- am-SiO2 with 4.1 F per nm² of surface, ligand transfer F* + GeCl4 → Cl* + GeFCl3, which hands Cl to a top Si atom (originally bonded to 3 O and 1 F), 1.45 nm² cell: transition-state theory on r²SCAN+rVV10 (remark: this method missed its lab check on barriers; one patch of a glass that a learned potential made; the surface is metastable, as it has a lower form) log10 of the rate of passing over the activation barrier in s⁻¹ per available site, gas reactant at 1 Torr, 150 °C -17.7, log10 of the rate of passing over the activation barrier in s⁻¹ per available site, gas reactant at 1 Torr, 250 °C -14.2, log10 of the rate of passing over the activation barrier in s⁻¹ per available site, gas reactant at 1 Torr, 350 °C -11.7, log10 of the rate constant (s⁻¹) from the adsorbed state at 150 °C -12.3, log10 of the rate constant (s⁻¹) from the adsorbed state at 250 °C -7.7, log10 of the rate constant (s⁻¹) from the adsorbed state at 350 °C -4.5
- GaN(10-10), with one NH2 on each top Ga and one H on each top N, reaction N-GaMe2* + NH2 → N-GaMe(NH2)* + Me (ligand's substitution by a radical; following N-H* + GaMe3 → N-GaMe2* + CH4; the grafted Ga is bonded to one N and one NH2 of the surface), 0.99 nm² cell: transition-state theory on rev-vdW-DF2//r²SCAN+rVV10 (remark: not checked against measurements) log10 of the gas-surface reaction rate in s⁻¹ per free site at a reactant gas pressure of 1 Torr and 100 °C -6.0, log10 of the gas-surface reaction rate in s⁻¹ per free site at a reactant gas pressure of 1 Torr and 200 °C -4.3, log10 of the gas-surface reaction rate in s⁻¹ per free site at a reactant gas pressure of 1 Torr and 300 °C -3.1, log10 of the gas-surface reaction rate in s⁻¹ per free site at a reactant gas pressure of 1 Torr and 400 °C -2.2, log10 of the rate constant in s⁻¹ from the adsorbed state at 100 °C 1.0, log10 of the rate constant in s⁻¹ from the adsorbed state at 200 °C 3.0